Sc4GaAl3N8 (R3m)
functional: r2SCAN
lowest optical phonon at the zone centre (negative if imaginary): 82.79 cm⁻¹
mean lattice thermal conductivity at 300 K: 8.877 W/(m K)
lattice thermal conductivity across the c axis at 300 K: 9.294 W/(m K)
lattice thermal conductivity along the c axis at 300 K: 8.042 W/(m K)
mean lattice thermal conductivity at 300 K with a single isotope of each element: 8.887 W/(m K)

ScZr2N2 (Immm)
functional: PBEsol
lowest optical phonon at the zone centre (negative if imaginary): 201.8 cm⁻¹
electron-phonon coupling constant λ: 0.510
electrons' mean free path at 300 K: 4.910 nm

Cs2PbZn2S4 (C2/m)
functional: MACE-MPA-0+D3(BJ) (machine-learned potential)
lowest optical phonon at the zone centre (negative if imaginary): 40.02 cm⁻¹

BSi2As (I-42d)
functional: PBEsol
lowest optical phonon at the zone centre (negative if imaginary): 143.6 cm⁻¹

Na2TeF6 (P-31m)
functional: LDA+U
lowest optical phonon at the zone centre (negative if imaginary): -54.71 cm⁻¹

Mg2LuAg (F-43m)
functional: HSE06
lowest optical phonon at the zone centre (negative if imaginary): 92.20 cm⁻¹

In6P3AsSb2 (P3m1), -1.5% uniaxial strain along [1-100]
functional: PBEsol
lowest optical phonon at the zone centre (negative if imaginary): 24.01 cm⁻¹

Hg2Zn2Se3Te (Pm)
functional: PBEsol
lowest optical phonon at the zone centre (negative if imaginary): 17.33 cm⁻¹

Pd2PtAu (P4/mmm)
functional: HSE06
lowest optical phonon at the zone centre (negative if imaginary): 76.01 cm⁻¹

Ti3Te (Cmcm)
functional: r2SCAN
lowest optical phonon at the zone centre (negative if imaginary): 56.80 cm⁻¹

weberite-type La3TaO7 (Cmcm), -3% uniaxial strain along [010], other dimensions held
functional: PBEsol
lowest optical phonon at the zone centre (negative if imaginary): 60.52 cm⁻¹
mean electronic relative permittivity: 4.978
long-wavelength refractive index (mean over directions): 2.231

NiSn4 (I4/mmm), -1.2% biaxial strain in the (001) plane
functional: PBEsol
lowest optical phonon at the zone centre (negative if imaginary): 35.96 cm⁻¹